Simulation summary

Within r²SCAN, Fe₂NiPt (space group R3̄m) is found to have a net magnetic moment of 1.72 μB/atom.